La1 Mo1 O4 (I4_1/a, No. 88) was studied in GW (G0W0 from r²SCAN), where its computed smallest valence-to-conduction band separation at the same k-point equals 1.21 eV, its computed band gap with SOC equals 1.15 eV, its separation of the spin-resolved conduction band edges Ec↑ and Ec↓ equals 0.20 eV, its quasiparticle residue at the top of the valence band equals 0.63 and its QP weight at the CBM equals 0.63. Within GW (G0W0 from r²SCAN), Ag2 S4 Sn1 Zn1 (I-42m, No. 121) is found to have a computed smallest valence-to-conduction band separation at the same k-point of 1.55 eV, a computed band gap with SOC of 1.53 eV and a computed lowest direct bandgap including spin-orbit interaction of 1.53 eV. bytízite (Cu3SbSe3) (r²SCAN-relaxed geometry) was studied in G0W0 from HSE06, where its computed smallest valence-to-conduction band separation at the same k-point equals 1.67 eV. Cu2 Hg1 O4 (I4_1/a, No. 88) was studied in GW (G0W0 from r²SCAN), where its computed smallest valence-to-conduction band separation at the same k-point equals 0.96 eV, its quasiparticle residue at the top of the valence band equals 0.66, its QP weight at the CBM equals 0.67, its computed band gap with SOC equals 0.95 eV and its computed lowest direct bandgap including spin-orbit interaction equals 0.95 eV. Within G0W0 from r²SCAN, plus r²SCAN's shift by spin-orbit coupling, BiCuOSe (P4/nmm) (on the r2SCAN structure) is found to have a computed smallest valence-to-conduction band separation at the same k-point of 0.70 eV. Ruddlesden–Popper Sr3Ti2O7 (I4/mmm, No. 139) (r²SCAN-relaxed geometry) was studied in evGW0, where its computed smallest valence-to-conduction band separation at the same k-point equals 4.39 eV. Within G0W0 from r²SCAN, iridarsenite (IrAs2) (P21/c) (on the r2SCAN structure) is found to have a computed smallest valence-to-conduction band separation at the same k-point of 1.40 eV. Within G0W0 from r²SCAN, Cu1 Ga3 K2 Se6 (C2/c, No. 15) (geometry optimized at the r²SCAN+rVV10 level) is found to have a computed smallest valence-to-conduction band separation at the same k-point of 2.72 eV.